Simulation summary

Crystal  Theory  Remark  Result
Cu Σ7(123) GB with O substituted at the loose site and a vacancy at the tight site  DFT (r2SCAN)  -  excess free volume 0.522 angstrom; specific grain boundary resistance 0.726 fΩ m²
across-type hop 12 of one Si atom along Si²⁺–O–C at the Si(110)–SiO2 boundary (model D, 134° Si–O–Si bridge with its Si³⁺ replaced by C)  HSE06 (VASP, on a learned potential's structure, mesh: 2)  -  defect formation energy relative to the atom in c-Si 2.52 eV
Mo Σ13(510) GB with substitutional C at the small-volume site  DFT (r2SCAN)  -  ΔE_seg per defect -1.45 eV; γ_GB 1.03 J m-2; excess free volume 0.489 angstrom
O* on strained Pd(111) (ε = +1%)  r2SCAN (VASP, k points: 12)  -  adsorption energy of oxygen at a coverage of 1/4 ML -1.57 eV; vertical vibrational frequency of oxygen at a coverage of 1/4 monolayer 435 cm-1
P hopping along Si³⁺-O-Si⁴⁺ in amorphous SiO2 with an oxygen vacancy (across 4: Si-O-Si 119°) with charge +1  hybrid DFT (HSE06)  -  defect formation energy E_form (atom referenced to its energy in c-Si, reference host in the same charge state) 0.75 eV; final-state energy relative to the initial state of the hop 0.430 eV; migration energy barrier 1.11 eV
Si migration along CH2–Si⁴⁺–O (CH2 substituting for O) at the Si(001)/SiO2 interface (model A, around site 7, Si–O–Si angles 131° and 134°)  HSE06 (CP2K, on relaxed structures, auxiliary basis: admm-tz2p, force limit: 0.02)  -  migration energy barrier 0.88 eV
H3Si-PH2 bond activation by insertion of Si(OH)2  CCSD(T) at the basis limit  -  E(separated reactants) − E(complex) 12.74 kJ mol⁻¹; insertion barrier ΔE‡ 85.51 kJ mol⁻¹; reaction energy ΔE -120.40 kJ mol⁻¹
P impurity occupying Si site 1 in layer 3 of an amorphous Ti0.50(Si,Ge)0.50 contact to Si0.5Ge0.5 (1 Ge and 3 Si neighbors, wide sample 10)  r2SCAN (VASP, unrelaxed)  -  dopant segregation energy referenced to the bulk -0.72 eV; change in electron Schottky barrier height -0.341 eV
oxygen adsorbed on Rh(111) after dosing 4.6 L O2 at 450 K  BEEF-vdW (VASP)  -  differential adsorption energy of atomic oxygen at the coverage reached -1.69 eV; adsorption energy averaged over all adsorbed O atoms -1.71 eV
Se_Si at the a-Ti0.50Si0.50/Si contact (plane 4, site 8, 4 Si neighbours, wide sample 7)  DFT (r2SCAN)  -  volume change on adding the dopant 3.30 Å^3; energy change remaining after removal of the dopant 0.0034 eV; unsigned residual change in volume following dopant removal 0.13 Å^3
Σ11(113) boundary of iridium with H solute in interstice 1  DFT (r2SCAN)  -  ΔE_seg per defect -0.42 eV; γ_GB 0.0500 J m-2; excess free volume 0.268 angstrom; specific grain boundary resistance 0.329 fΩ m²
a Σ9(114) grain boundary in Mo with S in hole 2  r2SCAN (our DFT code, on a learned potential's structure, lead ang: 30, mesh ang: 28, transmission mesh ang: 130)  -  specific grain boundary resistance 1.149 fΩ m²
arsenic impurity occupying germanium site 3 in plane 3, surrounded by 3 Ge and 1 Si, at an amorphous Ti0.33(Si,Ge)0.67 contact on Si0.5Ge0.5 (sample 3)  DFT (r2SCAN)  -  volume change on adding the dopant 0.135 Å^3; energy change remaining after removal of the dopant 0.00074 eV; unsigned residual change in volume following dopant removal 0.23 Å^3
a Σ5 twist (100) grain boundary in Cu with its roomy atom taken out and its tight atom taken out  LDA (SIESTA, on a learned potential's structure, single-ζ)  -  specific grain boundary resistance 0.222 fΩ m²
oxygen on a monolayer of Sc on Lu on Sc(0001)  the mean of r2SCAN and BEEF-vdW  a layer is far from its own lattice  adsorption energy of oxygen at a coverage of 1/4 ML -6.49 eV; energy to exchange the top two layers with adsorbed oxygen 0.23 eV per atom
In for Si in plane 2 (site 2, with 4 Si as neighbours) at a contact of amorphous Ti0.33Si0.67 on Si, sample 4  r2SCAN (our DFT code, on VASP's structure, k points: 4, spin orbit: False)  -  dopant segregation energy referenced to the bulk -0.77 eV; change in electron Schottky barrier height 0.213 eV